First-principles data

[GGA-PBEsol] TiTaCo4Pt2 (space group Pmm2), neutral Co-on-Pt antisite (next to 6 Co, 2 Pt and 4 Ta), 32-atom cell: average DOS within approximately ±0.4 eV of the Fermi level = 0.851 states/eV per atom, spin polarization P close to the Fermi level = -41.41 %, net spin magnetisation per cell = 10.65 μB, largest atomic spin magnetic moment = 1.106 μB
[HSEsol] Mo5RuAl2 (space group P-4m2): average DOS within approximately ±0.4 eV of the Fermi level = 0.426 states/eV per atom
[GGA-PBEsol] MoSi2C3 (space group P63mc), substitutional N impurity at the C site (next to 3 Mo and 1 Si), sublattice concentration 1/24: average DOS within approximately ±0.4 eV of the Fermi level = 0.331 states/eV per atom
[optB88-vdW] IrRh3Cu3 (space group P63/m): average DOS within approximately ±0.4 eV of the Fermi level = 1.029 states/eV per atom
[HSE] CaPtAl (space group Pbcm), neutral Pt-on-Al antisite, 24-atom cell: average DOS within approximately ±0.4 eV of the Fermi level = 0.346 states/eV per atom
[r²SCAN+rVV10] Ti4Ni2P3 (space group Amm2), neutral vacant Ti site (site 3 of 3), calculated in a cell of 36 atoms: average DOS within approximately ±0.4 eV of the Fermi level = 0.588 states/eV per atom
[GGA-PBEsol] PtCu2Al (space group P4/mmm), neutral Al-on-Pt antisite, 32-atom cell: average DOS within approximately ±0.4 eV of the Fermi level = 0.366 states/eV per atom
[DFT-LDA] CoAg2Al2 (space group I4mm): average DOS within approximately ±0.4 eV of the Fermi level = 0.538 states/eV per atom, spin polarization P close to the Fermi level = -6.89 %, largest atomic spin magnetic moment = 0.361 μB
[r²SCAN] C49 hafnium digermanide, neutral Ge-on-Hf antisite defect, calculated in a cell of 30 atoms: average DOS within approximately ±0.4 eV of the Fermi level = 0.244 states/eV per atom
[r²SCAN] MnFeCoNi (space group I-4m2), Al substituting for Ni, 20% Al: average DOS within approximately ±0.4 eV of the Fermi level = 0.895 states/eV per atom, spin polarization P close to the Fermi level = -37.03 %, net spin magnetisation per cell = 39.22 μB, largest atomic spin magnetic moment = 3.244 μB
[GGA-PBEsol] HfCo4As2 (space group P42/mnm): average DOS within approximately ±0.4 eV of the Fermi level = 1.067 states/eV per atom, spin polarization P close to the Fermi level = -17.67 %, polycrystalline shear modulus in the Voigt-Reuss-Hill approximation = 87.46 GPa, VRH Young's modulus = 230.2 GPa, elastic stiffness constant C11 = 279.3 GPa, elastic stiffness constant C12 = 187.4 GPa
[GGA-PBEsol] La3Rh9P2 (space group P-3m1): average DOS within approximately ±0.4 eV of the Fermi level = 0.597 states/eV per atom